1. Ag1 Ta1 (P4/mmm): HSE12s computed bandgap energy 0.0 eV
2. N8 Nb3 Ta5 (Amm2): WC DOS near E_F (about ±0.4 eV) 0.189 states/eV per atom
3. Ba2OsP2 (I4/mmm), at 4 GPa: TM mean atomic volume 27 Å^3/atom
4. Ni2 Sc7 Te2 (Imm2), -3% strain applied along the [100] axis: DFT (PBEsol) computed bandgap energy 0.0 eV
5. Co1 Ge1 O3 (R32), without spin polarization: rSCAN DOS near E_F (about ±0.4 eV) 0.739 states/eV per atom
6. Nb5W4 (P-3m1): OFR2 DOS near E_F (about ±0.2 eV) 0.715 states/eV per atom
7. F8 Sr1 Y2 (P4/mmm): DFT (PBEsol) formation energy -4.1 eV/atom
8. Ba1 P10 Si7 (P1), +1.6% biaxial strain parallel to (001): PET-OMat-S (machine-learned potential) ΔE vs. the undeformed cell 4.024 meV/atom, average in-plane stress (tensile positive) 1.886 GPa
9. Ba1 Pb1 (P63/mmc): MACE-MPA-0 (machine-learned potential) mean atomic volume 46 Å^3/atom
10. Au5 Si3 (P4/mmm): DFT (PBEsol) formation energy 0.1 eV/atom
11. Bi2Te3-type In2Te3 (R-3m): r2SCAN+D3(BJ) lattice constant a 4.268 Å, unit cell dimension c 29.34 Å, ρ 6.593 g/cm3, average nearest-neighbor distance ⟨d_NN⟩ 2.931 Å, shortest bond length from In to its first coordination sphere 2.878 Å, longest In–neighbour distance in the first coordination sphere 3.144 Å; vs experimental value: a = 4.27, c = 29.65 Å (tetradymite type, high-pressure phase); In2Te3 (β, F-43m): density 5.73 g/cm³ (300 K)
12. Ni1 Re1 Sn1 (P-43m), pressurized to 20 GPa: DFT (r2SCAN) lattice constant a 5.680 Å, ρ 13.18 g/cm3, average nearest-neighbor distance ⟨d_NN⟩ 2.456 Å, shortest bond length from Ni to its first coordination sphere 2.449 Å, longest Ni–neighbour distance in the first coordination sphere 2.470 Å, change in cell volume -9.052 %
13. Ca1 Cu2 Ge1 Te4 (I-42m): DFT (r2SCAN) formation energy -0.5 eV/atom
14. BaLaS2F (P4/nmm): PET-MAD-S 1.6 (machine-learned potential) formation energy -3.0 eV/atom
15. VNi2 (I4/mmm): DFT (r2SCAN) ρ 8.255 g/cm3, average nearest-neighbor distance ⟨d_NN⟩ 2.449 Å, lattice constant a 2.982 Å, unit cell dimension c 7.614 Å, mean V-site bond distance (CN = 10) 2.472 Å
16. Al4 As1 In1 P4 (R3m): hybrid DFT (HSE06) mean atomic volume 22 Å^3/atom
17. La2Fe3ZnSb4 (P-4m2): MACE-MPA-0 (machine-learned potential) lowest optical phonon frequency at Γ (imaginary shown as negative) -36.69 1/cm
18. Co1 Mn4 Ta5 (P4/mmm): PET-OMat-S (machine-learned potential) lowest optical phonon frequency at Γ (imaginary shown as negative) 49.76 1/cm
19. Hg2 Mg2 S5 Sn1 (R3m), pressurized to 8 GPa: DFT (r2SCAN) computed bandgap energy 0.0 eV
20. NaLuRhSb (P-43m): DFT (r2SCAN) DOS near E_F (about ±0.4 eV) 0.300 states/eV per atom, ΔE relative to the F-43m configuration 131.9 meV/atom
21. As3 B1 In3 N1 (Cm): DFT (PBEsol) formation energy 0.1 eV/atom
22. Mo2 Nb1 W4 (Cm), +3% biaxial strain parallel to (001): DFT (PBEsol) mean atomic volume 16 Å^3/atom
23. CrPt (Pmma), on the lattice of VPt: PET-OMat-S (machine-learned potential) bulk modulus K 65 GPa
24. Cl4 Cu4 I2 K1 Rb1 (Pm), +1.5% biaxial strain parallel to (100): optB88-vdW effective mass of electrons 0.36 mₑ